When CaAl$_{2}$O$_{4}$ (space group Pna2$_{1}$) is calculated with HSE06, the computed E$_{g}$^dir is 6.24 eV.
We ran HSE06 on CuGaGeS$_{4}$ (space group I$\bar{4}$) and found that its computed E$_{g}$^dir is 2.88 eV and its computed band gap in the presence of spin-orbit coupling is 2.88 eV.
When Cu$_{2}$MgSiSe$_{3}$S (space group Cm) is calculated with HSE06, the computed E$_{g}$^dir is 2.22 eV, the ρ$_{calc}$ is 4.36 g/cm³ and the E$_{hull}$ (compound itself excluded from the hull) is 7 meV atom⁻¹.
We ran r²SCANh on Ag2ZnZrSe4 (space group I-4) (no spin) and found that its computed E$_{g}$^dir is 2.56 eV and its ρ$_{calc}$ is 5.41 g/cm³.